Calculated properties

Formula  Space group  System  Functional  Remark  Result
gold monoiodide (AuI)  Cmcm, No. 63  S(I) defect, substituted fraction x = 1/16  HSE06+D3(BJ)  -  computed max. energy gap near EF 2.108 eV; computed energy separation between the highest filled and lowest empty states 0.000 eV
Ta6RhPt5  Immm, No. 71  -  HISS  -  DOS near EF (about ±0.4 eV) 0.386 states/eV per atom
Mo8Ru(110) surface  I4/mmm, No. 139  6.6 Å slab  PET-OMAD-S (machine-learned potential)  -  surface energy 3.14 J/m^2
NbSe2I2  -  neutral V(Se) defect (site 1 of 2) in a sheet, calculated in a cell of 30 atoms  HSE12  doubtful  electron affinity (EA) 3.64 eV
In2ScAg2Pd  I4/mmm, No. 139  -  MACE-MPA-0 (machine-learned potential)  doubtful: it relaxed to a cell whose proportions differ from the given one's by over 8%  Voigt–Reuss–Hill shear modulus 18.64 GPa; Young's modulus (Voigt–Reuss–Hill average) 51.10 GPa; max. Γ phonon freq. (computed cell) 204.8 1/cm; excess enthalpy over a mechanical mixture of P4/mmm In2ScPd3 and P4/mmm In2ScAg3 -6.479 meV per atom; ν_VRH 0.371; polycrystalline longitudinal elastic wave velocity vl 3.288 km/s
BaMg5Pt2  Immm  (010) surface, 4.1 Å film  r²SCAN+SOC  -  workfunction 3.09 eV
HgZn2Te3(010) surface  Cc, No. 9  19.8 Å slab  r²SCAN-L  doubtful: it includes the strain energy of another functional's geometry  surface energy 0.21 J/m^2
VMo4  C2/m  (001) surface, 5.3 Å film  r²SCAN  -  workfunction 3.77 eV
RhGa4(001) surface  P-42_1c, No. 114  9.7 Å slab  optB88-vdW  doubtful  DOS near EF (about ±0.2 eV) 0.286 states/eV per atom
MgZnSn  Cmc2_1, No. 36  Cd(Zn) defect, substituted fraction x = 1/8  GGA-PBEsol  -  DOS near EF (about ±0.4 eV) 0.264 states/eV per atom
Mg2Y2Rh4SnSi3  Cm, No. 8  -  GGA-PBEsol  -  atomic volume 17.2 Å3/atom
La2AgCu  P4/mmm  -  PET-OMAD-S (machine-learned potential)  -  c44 20.14 GPa; ν_VRH 0.408; polycrystalline longitudinal elastic wave velocity vl 3.145 km/s; aggregate shear-wave velocity VS 1.238 km/s; Debye temperature ΘD from the average sound velocity 143.5 K
Ba3SrCa2(110) surface  P4/mmm, No. 123  6.6 Å slab  r²SCAN  -  average nearest-neighbour interatomic distance 3.950 Å; slab thickness between the outermost nuclei 3.775 Å; minimum nearest-neighbour distance 3.914 Å
TiRhP  P31m  -  GGA-PBEsol  -  DOS near EF (about ±0.4 eV) 0.662 states/eV per atom
Np2Ni2In  P4/mbm  (100) surface, 3.5 Å film  HSEsol  not the ground state  DOS near EF (about ±0.2 eV) 0.498 states/eV per atom; spin polarisation near the Fermi level 13.03 %; largest local spin magnetic moment μ_spin 3.642 Bohr magnetons
V2Au(001) surface  C2/m, No. 12  17.7 Å slab  GAM  -  DOS near EF (about ±0.2 eV) 1.084 states/eV per atom